Task: estimate the vdW-DF-cx result for Na2ThAs2 (#164) ((11-20) in-plane biaxial strain of +2.4%).
Answer: strain energy 7.516 meV per atom and average in-plane stress (σxx + σyy)/2 (tensile > 0) 1.846 GPa

Task: estimate the rev-vdW-DF2 result for ScZrV2Sb2 (#107).
Answer: atomic volume 19.3 Å^3/atom

Task: estimate the HSE06 result for SrCaAuSb (F-43m) (-0.75% uniaxial strain along [100]).
Answer: lowest zone-center optical phonon frequency (negative if imaginary) 45.25 cm⁻¹

Task: estimate the AM05 result for NaAuBaSe2 (P2/c) (remark: doubtful: it includes the strain energy of another functional's geometry).
Answer: formation energy per atom -1.17 eV atom⁻¹

Q: What does r2SCAN give for BaSr3Cu4Sb4 (#12) (remark: without LO-TO splitting)?
A: The highest Γ-point phonon frequency is 182 cm⁻¹.

Q: What does MS2 give for WRu2Pd (#123)?
A: The formation energy per atom is -0.03 eV atom⁻¹.

Task: estimate the LDA result for Cd3Zn3S2Te4 (#8) (remark: doubtful: it includes the strain energy of another functional's geometry).
Answer: formation energy per atom -0.36 eV atom⁻¹

Task: estimate the HSE06 result for Fr2CaTe2 (#72).
Answer: computed energy gap 2.58 eV

Task: estimate the r2SCAN result for LiAg2SbS4 (I-4) (+0.5% uniaxial strain along [110]) (remark: without LO-TO splitting).
Answer: highest Γ-point phonon frequency 364 cm⁻¹

Task: estimate the PBEsol result for VAu (#129) (remark: without LO-TO splitting).
Answer: highest Γ-point phonon frequency 225 cm⁻¹

Q: What does PBEsol give for ordered AlP0.8Sb0.2 (#8) (lattice parameters set to Ga5P4Sb values)?
A: The lowest zone-center optical phonon frequency (negative if imaginary) is 63.68 cm⁻¹.

Q: What does PBEsol give for Sc6YGaO12 (#148)?
A: The bulk modulus B is 179 GPa.

Q: What does r2SCAN give for Sc4YAlN6 (#38)?
A: The atomic volume is 11.6 Å^3/atom.

Task: estimate the HSE06 result for AlPt (P4/mmm).
Answer: lowest zone-center optical phonon frequency (negative if imaginary) 211.9 cm⁻¹

Q: What does r2SCAN give for SrRhSi (#129)?
A: The calculated density is 4.871 g cm⁻³, the mean nearest-neighbour distance is 2.666 Å, the a-axis length is 4.074 Å, the c is 8.980 Å and the avg. NN distance at the Rh site (4 neighbors) is 2.373 Å.

Task: estimate the r2SCAN result for HfGe2 (Cmcm) (-2% uniaxial strain along [001]).
Answer: d_max from Ge to its first coordination shell 2.874 Å and average Poisson strain 0.648 %

Q: What does HSE06 give for Li4SrSb2 (#166)?
A: The atomic volume is 23.0 Å^3/atom.

Q: What does r2SCAN+rVV10 give for NiPt3Co4 (#21)?
A: The magnetic moment is 1.23 Bohr magnetons per atom.

Task: estimate the LDA result for Ta4Cu3 (#191).
Answer: atomic volume 14.6 Å^3/atom

Q: What does HISS give for Ag2ScGaSSe3 (#1) (remark: doubtful)?
A: The hole conductivity effective mass (directional harmonic mean) is 1.086 mₑ.

Q: What does r2SCAN give for silicon carbide (#24) ((001)-plane biaxial strain: +1%, cell clamped out of plane)?
A: The mean nearest-neighbour distance is 1.815 Å, the shortest center-to-vertex distance in the Si coordination polyhedron is 1.927 Å and the d_max from Si to its first coordination shell is 2.233 Å.

Task: estimate the MACE-MPA-0 (machine-learned potential) result for scandium arsenate (#65) (remark: without LO-TO splitting).
Answer: highest Γ-point phonon frequency 747 cm⁻¹

Task: estimate the r2SCAN result for La2AuNi2 (#71).
Answer: atomic volume 20.9 Å^3/atom

Q: What does PBEsol give for ordered Sn0.5Ge2.5C (#35) (at 2 GPa) (remark: doubtful: the cell's symmetry or starting geometry may have kept it from a lower structure)?
A: The a-axis length is 7.110 Å, the unit-cell edge length b is 7.402 Å, the c is 5.354 Å, the calculated density is 5.963 g cm⁻³, the mean nearest-neighbour distance is 2.167 Å and the shortest center-to-vertex distance in the Ge coordination polyhedron is 2.068 Å.